[GW (G0W0 from r2SCAN)] H4NiO2I2 (Pmna), P = 2.5 GPa: median photon energy hν for optical transitions = 9.938 eV
[mBJ] wurtzstannite Cu2ZnSiSe4: median photon energy hν for optical transitions = 5.616 eV
[optPBE-vdW] ScCl3 (Pmmn), using the YCl3 cell parameters: median photon energy hν for optical transitions = 6.264 eV
[PBEsol] C40 WSi2, under uniaxial strain of +2% in the [0001] direction, other dimensions fixed: median photon energy hν for optical transitions = 3.038 eV, E_strained − E_unstrained = 6.783 meV/atom, tension-positive uniaxial stress = 7.986 GPa